Calculated properties

FeCoPd2Ni5 [Cm] / PET-OMat-S (machine-learned potential) / formation energy from the elements -0.01 eV/atom
CdS₂Zn [Pm, monoclinic] / GGA-PBEsol / electron band mass 0.14 m_e
Ag₂CdS₄Si [Pmn2₁, orthorhombic], vanadium at the silver position, substituted fraction x = 1/8 / r²SCAN / lattice parameter a 7.601 angstrom / b-axis lattice constant 7.135 angstrom / c-axis lattice parameter 6.524 angstrom / doped-site bond distance d_avg, averaged over the 4 nearest neighbours 2.491 angstrom / atomic volume change ΔΩ/Ω_0 -0.592 %
Fe₆NbTa [P4/mmm, tetragonal] / r²SCAN / magnetic moment per atom 1.21 μB per atom